{"formula": "4H-SiC(0001)/Al₂O₃ interface structure", "case": "O vacancy (charge +2; 1.8 Å into the amorphous Al2O3 from the interface at the C face (000-1) of 4H-SiC; nearest its centre are O at 2.1 Å, Al at 2.1 Å and O at 2.5 Å) in a stack", "xc": "PBEsol on HSE06 geometries", "remark": "atoms' shifts narrowly missed their lab check; one small model of the interface; includes a wider rearrangement of the stack; atoms move off their sites", "defect-induced initial-state O 1s CLS of a single atom at 3.2 Å from the centre of the defect [eV]": -0.24, "defect-induced initial-state C 1s CLS of a single atom at 3.3 Å from the centre of the defect [eV]": 0.98, "defect-induced initial-state O 1s CLS of a single atom at 3.3 Å from the centre of the defect [eV]": 0.51, "defect-induced initial-state C 1s CLS of a single atom at 3.5 Å from the centre of the defect [eV]": 0.44, "defect-induced initial-state Al 2p CLS of a single atom at 3.5 Å from the centre of the defect [eV]": 0.27}
{"formula": "amorphous Zn₂SiO₄ with one added Mg atom", "case": "in the 0 charge state, mean over the most stable site of each cell", "xc": "PBEsol on r2SCAN geometries", "remark": "not checked against measurements; a learned potential made the glass; charge or spin leaves the guest in some cells", "heat of solution relative to bulk Mg [eV]": -2.38, "E_sol (ref. free Mg atom) [eV]": -4.09}
{"formula": "intermediate in the aqueous cleavage of the Si-O bond of Si(CH2Cl)(CH3)2-OSiH3 (a cluster model of a silylated oxide or low-k film) by HF", "case": "3 further explicit waters, etchant at 1 mol/L, associative path; at this point: adduct", "xc": "B3LYP-D4/C-PCM", "Si–O_LG distance (LG: leaving group) [Å]": 1.795, "internuclear separation R(Si–F) of the new bond [Å]": 1.966, "angle subtended at the central atom by the added group and the leaving group [deg]": 169}
{"formula": "hydroxylated rutile SnO2(110), with 4.7 terminal OH and 4.7 bridging OH per nm²", "case": "C atom (in CH3In; bonded to 3 H and In) of the adsorbed product of the step O-H* + O-InMe2* → (O)2InMe* + CH4 (earlier: InMe3 binds at O-H and loses Me as CH4), coverage 0.78 per nm²", "xc": "HSE06 ΔSCF on r2SCAN+rVV10 geometries", "remark": "its lab check passed, but had no case like this; the product may have lower forms", "binding energy Eb of the carbon 1s level with respect to the vacuum level of the surface without adsorbates (calibrated to one measured line) [eV]": 289.38}
{"formula": "a single Co adatom on α-cristobalite SiO2(101) with 4.9 Si-H per nm²", "case": "unreacted with the surface", "xc": "rev-vdW-DF2", "remark": "the same calculation in r2SCAN+rVV10 missed its lab check; rests on an intact structure that is metastable against reacting with the surface", "adatom binding energy Eb, free-atom reference (positive = bound) [eV]": 0.20}
{"formula": "hexagonal gallium mononitride", "case": "(As_N–B_Ga) defect complex, charge +1, spin 1/2, about Cs symmetry, nucleus: Ga with 4 N at 1.95 to 2.10 Å, 3.12 Å from the atom with the most spin", "xc": "DD-PBE0 on HSE06 geometries", "remark": "the isotropic part lacks core polarization", "⁶⁹Ga isotropic hyperfine coupling [MHz]": -18.7, "b(⁶⁹Ga) (axial hf term, A∥ = a + 2b) [MHz]": 1.74}
{"formula": "amorphous InGaZnO4 of low density (4.75 g/cm³)", "case": "O atom (neighbours Ga at 1.88 Å (which has 4 O), In at 2.07 Å (5 O), In at 2.12 Å (5 O); 2.76 Å from the defect) at an O vacancy with one H 4.1 Å away (charge +1; as H on metal; the missing O was bonded to 2 Ga and 1 Zn; the metals nearest to the vacant site are Zn at 2.0 Å, Ga at 2.5 Å, Ga at 3.3 Å, In at 3.6 Å and In at 3.7 Å)", "xc": "LAK on r2SCAN geometries", "remark": "such values missed their lab check; a learned potential made the glass; includes a lasting rearrangement of the glass", "¹⁷O quadrupolar coupling constant C_Q [MHz]": 4.98, "asymmetry parameter of the nuclear quadrupole interaction": 0.52}
{"formula": "MgO", "sg": "Fm-3m", "case": "Cu on Mg's site, charge 0, spin 1/2, about D4h symmetry, nucleus: Mg with 6 O at 2.09 to 2.17 Å, 4.2 Å from the atom with the most spin, mean of 2 alike", "xc": "r2SCAN on HSE06 geometries", "²⁵Mg quadrupolar coupling constant CQ [MHz]": 3.93, "net spin within the atom's Voronoi cell [electrons]": 0.005}
{"formula": "monoclinic HfO₂(-111) fluorinated to 18.3 F atoms/nm²", "case": "C atom (bonded to 3 H and C; C-C 1.52 Å) of intact adsorbed Hf(NEtMe)4, at a coverage of 0.76/nm²", "xc": "r2SCAN on r2SCAN+rVV10 geometries", "remark": "the surface is metastable, as it has a lower form; a bond of the surface opens", "atoms-in-molecules (AIM) charge on C in the ground state [e]": 0.00, "Bader atomic charge q(C) in the core-hole final state, hole charge counted [e]": -1.13, "ΔN_Bader of the adsorbate (core-hole state minus ground state, overestimates charge transfer)": 0.08}
{"formula": "non-crystalline Ga₂O₃", "case": "O atom (bonded to 3 Ga; 3.08 Å from the defect) (the higher in coupling of 2 such) at interstitial H (charge -1; as a hydroxyl; nearest metals Ga at 2.4 Å, Ga at 2.6 Å, Ga at 2.6 Å, Ga at 2.7 Å and Ga at 2.8 Å)", "xc": "DFT-r2SCAN", "remark": "such values missed their lab check; a learned potential made the glass; metals trap two of the electrons; includes a lasting rearrangement of the glass", "¹⁷O quadrupolar coupling constant C_Q [MHz]": 4.40, "asymmetry parameter of the nuclear quadrupole interaction": 0.46}
{"formula": "clean Pd(111)", "case": "ordered monolayer of the thiol C8H18S (R-SH → RS* + ½ H2, R = octyl), areal density 4.36 nm⁻², 2-molecule supercell", "xc": "BEEF-vdW on rev-vdW-DF2 geometries", "remark": "not checked against measurements; r2SCAN+rVV10's magnetism here may be an artefact", "ΔE_rxn per molecule (vs uncoated surface + gas, negative if favourable) [eV]": -1.52, "WF of the uncoated surface [eV]": 5.47}
{"formula": "SiO2 on Si(001) (model 3)", "case": "Si atom (bonded to 1 H at 1.49 Å and 3 Si at 2.31 to 2.33 Å; bonded to the added H; 2.1 Å into the Si from the interface) at a Si vacancy with added H (charge 0; spin moment 1 μB; 3.0 Å into the Si from the interface) in a stack", "xc": "HSE06 ΔSCF", "remark": "atoms' shifts narrowly missed their lab check; one small model of the interface; the mean of any spin-split line; atoms move off their sites; the frozen core made Si's shifts 12% too large in test molecules", "Si 2p core-level shift (CLS) referenced to the same atom in the defect-free cell [eV]": -0.02}
{"formula": "HfSiO4", "sg": "I41/amd", "case": "Ni migration by the interstitial mechanism, path: the lowest for long-range travel along one line, charge +2", "xc": "DFT-PBEsol", "remark": "the supercell may bias an open shell's anisotropy; not checked against measurements", "lowest principal component of the activation elastic dipole tensor, transition state minus the orientation average of the ground state (positive if the crystal expands) [eV]": -1.2, "middle eigenvalue of ΔP = P_saddle − ⟨P_ground state⟩, with ⟨ ⟩ the average over orientations (positive for lattice expansion) [eV]": 2.7, "highest principal value of the activation elastic dipole tensor (saddle point minus orientation-averaged ground state, positive for expansion) [eV]": 5.9}
{"formula": "a-In-La-O (In:La = 5:1) containing an H_i defect", "case": "averaged over sites", "xc": "DFT-HSE06", "remark": "a learned potential made the glass; not checked against measurements; a larger cell would probably lower r2SCAN's barrier at some sites", "lowest single-hop barrier from metal-bound H to hydroxyl, charge state -1 [eV]": 1.18}
{"formula": "wurtzite AlN", "sg": "P63mc", "case": "Hf on Al's site next to interstitial H, charge -1, spin 1/2, about C1 symmetry, nucleus: Al with 4 N at 1.87 to 1.92 Å, 2.97 Å from the atom with the most spin", "xc": "r2SCAN on HSE06 geometries", "remark": "the isotropic part lacks core polarization", "²⁷Al isotropic hyperfine coupling constant [MHz]": 12.8, "²⁷Al anisotropic hyperfine constant b (A∥ = a + 2b) [MHz]": 7.91}
{"formula": "amorphous In-Ga-Zn-O (In:Ga:Zn = 1:2:1)", "case": "O atom (bonded to 2 Ga and 1 Zn; 2.64 Å from the defect) at interstitial H (charge -1; as H on metal; nearest metals Ga at 1.6 Å, In at 2.1 Å, Zn at 2.9 Å, Zn at 3.4 Å and Zn at 3.4 Å)", "xc": "DFT-r2SCAN", "remark": "not checked against measurements; a learned potential made the glass; usually not the lowest form at this charge; includes a lasting rearrangement of the glass; without the cell's charged background, about 0.2 eV higher per unit of positive charge; with the core hole its sign may differ", "O 1s binding energy shift in the initial-state approximation, relative to the O mean in the pristine film [eV]": -0.15, "O 1s binding energy shift without final-state effects, relative to the same atom in the absence of the defect [eV]": -0.11}